Within optPBE-vdW, trigonal CsFeGaF₆ (P312) is found to have a largest local magnetic moment (spin contribution) of 3.650 Bohr magnetons.
Lanthanum substituting for vanadium in scheelite-type lutetium orthovanadate (I4₁/a) (12.5% La doping) was studied in GGA-PBEsol (remark: doubtful: the cell's symmetry or starting geometry may have kept it from a lower structure), where its largest local magnetic moment (spin contribution) equals 0.300 Bohr magnetons.
A thin (010)-oriented layer of MnPdTe₄ (t_film ≈ 8 Å, surface ∥ parent {11-20}_hex) was studied in HSE, where its largest local magnetic moment (spin contribution) equals 4.126 Bohr magnetons.
Within r²SCAN+D4, orthorhombic Bi₆Sb₆O₆AsS₁₁ (Cmm2) (remark: doubtful) is found to have a largest local magnetic moment (spin contribution) of 0.048 Bohr magnetons.
The (001) surface of NaVF4 (P21/c) (3.7 Å film) was studied in r²SCAN, where its largest local magnetic moment (spin contribution) equals 1.578 Bohr magnetons.
Within PBEsol+U, CaMnSi2O6 (C2/c) (remark: not the ground state) is found to have a largest local magnetic moment (spin contribution) of 4.652 Bohr magnetons.
Within r²SCAN+D3(BJ), a sheet of PdCuBr6 (C2/m) (1 layer) is found to have a largest local magnetic moment (spin contribution) of 0.500 Bohr magnetons.
the monoclinic Cr₂MnZnF₈(100) surface (C2/m) (6.8 Å thick layer) was studied in r²SCAN+rVV10 (remark: not the ground state), where its largest local magnetic moment (spin contribution) equals 4.297 Bohr magnetons.